DFT results

SevenNet-0 (machine-learned potential) run on Hg2SSe (R-3m, No. 166) finished: softest optical mode frequency at q = 0 (negative if unstable) = -133.6 1/cm
PET-OMat-S (machine-learned potential) run on Fe5Co6Pt (Pmmm, No. 47), +3.6% shear deformation between [100] and [001] finished: E(ε) − E(0) = 5.964 meV atom⁻¹, shear component of the stress tensor = 4.501 GPa
SevenNet-l3i5+D3(BJ) (machine-learned potential) run on Mg3Cd3S4Se2 (Cm) finished: Voigt–Reuss–Hill shear modulus = 35.00 GPa, Hill-averaged Young's modulus = 90.70 GPa, Voigt-Reuss-Hill Poisson ratio ν_VRH = 0.296, polycrystalline longitudinal sound velocity = 4.957 km s⁻¹, transverse sound velocity vt of the polycrystalline aggregate = 2.670 km s⁻¹, Debye temperature from elastic wave velocities = 329.0 K
PBE+U run on V4AuO10 (C2/m) finished: largest atomic spin magnetic moment = 0.990 μB
r²SCAN run on SrMg (Pm-3m, No. 221) finished: crystal density = 2.516 g/cm³, nearest-neighbor distance averaged over all atoms = 3.634 Å, cell parameter a = 4.196 Å, mean distance d_avg of the 8 nearest atoms from the Mg site = 3.634 Å
r²SCAN run on PtMoSe2Te2 (P3m1, No. 156) (remark: doubtful: it includes the strain energy of another functional's geometry) finished: formation enthalpy = -0.19 eV per atom
r²SCAN run on Pd4GeSn (P-6m2, No. 187) finished: volume = 15.9 Å3/atom
GGA-PBEsol run on Cu2Al2S3Se (C2, No. 5) finished: computed E_gap = 1.47 eV
GGA-PBE run on delafossite copper indium oxide, uniaxially strained by -3% along [0001], zero transverse strain finished: softest optical mode frequency at q = 0 (negative if unstable) = 121.7 1/cm
GGA-PBE run on ScGaZnO4 (R3m, No. 160) finished: volume = 11.7 Å3/atom
PET-OMat-S (machine-learned potential) run on Pb3C2Ge (I-4m2, No. 119) finished: bulk elastic modulus = 58 GPa
WC run on LaRu2BiO6 (R32, No. 155) finished: density of states N(E) averaged over approximately EF ± 0.2 eV = 0.523 states/eV per atom, degree of spin polarisation around EF = -69.07 %, largest atomic spin magnetic moment = 0.549 μB